Computed values

We ran DFT-r2SCAN on rhombohedral Nb₂GaC (niobium gallium carbide) [R3̄m] and found that its density is 7.607 g/cm³, its mean distance to the nearest neighbour is 2.347 Å, its lattice constant a is 3.149 Å, its lattice constant c is 20.41 Å and its shortest distance from Ga to another atom is 2.856 Å. In experiments on Nb2GaC (P63/mmc), the density is 7.73 g/cm³ (theoretical density from lattice parameters). We ran DFT-r2SCAN on Li2AlGaI8 [C2] and found that its density is 3.772 g/cm³, its mean distance to the nearest neighbour is 2.602 Å, its lattice constant a is 9.285 Å, its lattice constant b is 11.50 Å, its lattice constant c is 9.286 Å and its β of the conventional cell is 90.00 °.